Calculated properties

* Mo in place of one Co atom 3.0 Å below the Co/Si-terminated CoSi(100) surface: RPBE on rescaled rev-vdW-DF2 geometries (remark: the same calculation in rev-vdW-DF2 missed its lab check on pure metals) segregation energy (from the like site 4.3 Å deep, negative if this site is favored) -0.20 eV
* Ru [P63/mmc], Ni on Ru's site at the top of the slip by 1/3[1-100] on (0001): PBEsol on r2SCAN geometries (remark: not checked against measurements; the reference site may not be converged) segregation energy (on the site nearest the fault plane, negative if bound) -0.343 eV
* Sc-terminated ScSi(010) surface with one Sc atom at 2.6 Å depth replaced by Br, axes c < a < b, Br relaxes off the site: r2SCAN+rVV10 on rescaled rev-vdW-DF2 geometries (remark: the same calculation in rev-vdW-DF2 missed its lab check on pure metals; run without spin, though it may be magnetic; reference state: run without spin, though it may be magnetic; reference state: metastable, as a structure with a displaced host atom lies lower) segregation energy (from the like site 4.8 Å deep, negative if this site is favored) 0.04 eV
* Rh [Fm-3m], Mg on Rh's site at the top of the slip by 1/6[11-2] on (111): RPBE on r2SCAN geometries (remark: not checked against measurements) segregation energy (on the site nearest the fault plane, negative if bound) -0.118 eV
* single substitutional Co impurity in the surface plane of Al(111): BEEF-vdW on rescaled rev-vdW-DF2 geometries (remark: the same calculation in rev-vdW-DF2 missed its lab check on pure metals; a lower magnetic state may have been missed; reference state: a lower magnetic state may have been missed) segregation energy (from the like site 4.7 Å deep, negative if this site is favored) 0.26 eV
* ZnO [P63mc, hexagonal], Se on O's site at the prismatic stacking fault on (11-20), fault vector 1/2[1-101], defect charge q = 0: HSE06 on r2SCAN geometries (remark: not checked against measurements) segregation energy (on the site nearest the fault plane, negative if bound) -0.300 eV
* GaAs [F-43m], Y on Ga's site at the coherent twin boundary on (111), a rotation twin, charge 0: PBEsol on rescaled r2SCAN geometries (VASP) (remark: not checked against measurements) segregation energy (on the site nearest the fault plane, negative if bound) -0.080 eV, segregation energy (on the lowest site near the fault, negative if bound) -0.112 eV
* Ag [Fm-3m], Se on Ag's site at the coherent twin boundary on (111): PBEsol on rescaled r2SCAN geometries (VASP) (remark: not checked against measurements) segregation energy (on the site nearest the fault plane, negative if bound) -0.044 eV
* ZnSe [F-43m, cubic], As on Se's site at the intrinsic stacking fault on (111), in the q = -1 charge state: PBEsol on r2SCAN geometries (remark: not checked against measurements) segregation energy (on the site nearest the fault plane, negative if bound, from the side of the polar fault on which the guest's energy is lower) 0.024 eV, segregation energy (on the lowest site near the fault, negative if bound, from the side of the polar fault on which the guest's energy is lower) 0.006 eV
* ZrN [Fm-3m], Pt on Zr's site at the coherent twin boundary through the cations on (111): r2SCAN (remark: not checked against measurements; the reference site may not be converged; a lower structure may be missing) segregation energy (on the site nearest the fault plane, negative if bound) 0.155 eV, change in the fault energy per 1% of sites (estimated for a dilute random solution) 14.0 mJ/m²
* GaN [F-43m, cubic], interstitial Li at the intrinsic stacking fault on (111), in the q = +1 charge state: HSE06 on r2SCAN geometries (remark: not checked against measurements) segregation energy (on the lowest site in the fault, negative if bound, from the side of the polar fault on which the guest's energy is lower) 0.371 eV, segregation energy (on the lowest site near the fault, negative if bound, from the side of the polar fault on which the guest's energy is lower) -0.009 eV
* Mo in place of one Ti atom in the top plane of the Ti(0001) surface: BEEF-vdW on rescaled rev-vdW-DF2 geometries (remark: the same calculation in rev-vdW-DF2 missed its lab check on pure metals; magnetic, but relaxed without spin; reference state: run without spin, though it may be magnetic) segregation energy (from the like site 4.5 Å deep, negative if this site is favored) -0.22 eV